Simulation summary

## Ti3NbC4 [Pm-3m]
PBEsol results
theoretical band gap: 0.00 eV